formula  system  theory  remark  s-electron gain inside the atomic sphere vs. the same atom with no defect
amorphous In-Ga oxide (In:Ga = 1:5)  Ga atom (with a share of the trapped electrons; neighbours O at 1.89, 1.92 and 1.92 Å; H at 2.13 Å; nearest metal Ga at 2.39 Å; 1.44 Å from the defect) at an O vacancy holding one H (charge -1; as H on metal; the missing O was bonded to 1 In and 2 Ga; nearest metals Ga at 1.4 Å, Ga at 1.6 Å, In at 2.4 Å, Ga at 2.9 Å and Ga at 3.4 Å)  r²SCAN  a learned potential made the glass; metals trap two of the electrons, and in HSE06 such forms are almost never as stable as charge +1  0.12
indium gallium oxide (amorphous, 2 In per 1 Ga)  In atom (with a share of the trapped electrons; neighbours O at 2.14, 2.20 and 2.38 Å; nearest metal In at 3.33 Å; 2.53 Å from the defect) at interstitial H (charge -1; as a hydroxyl; nearest metals Ga at 2.4 Å, In at 2.5 Å, In at 2.7 Å, In at 2.9 Å and In at 3.0 Å)  r²SCAN  a learned potential made the glass; the structure isn't a minimum in HSE06; it may ionize in a larger cell; metals trap two of the electrons, and in HSE06 such forms are almost never as stable as charge +1  0.29